compound; symmetry; case; theory; computed E_gap [eV]; experiment
CuBiS2; R-3m, #166; -; HSE; 1.07; CuBiS2 (Pnma): band gap 1.65 eV
MgSc2Zr; P4/mmm, #123; -; HSE; 0.00; -
BaCuPb2; Cmcm; on the lattice of BaCuSn2; HSE; 0.00; -
C3H9ClSi; P21/m, #11; 8 GPa; DD-r2SCANH; 9.22; -
Hf2VRu; P4/mmm; on the lattice of Hf2TaRu; rSCAN; 0.00; -
h-BN; P63/mmc; -; GW (G₀W₀@PBEsol); 5.10; band gap 5.9 eV (hexagonal)
AuNi3Sn3; Cm; -; HISS; 0.00; -
WMoRuCu; Pmm2, #25; -; GGA-PBEsol; 0.00; -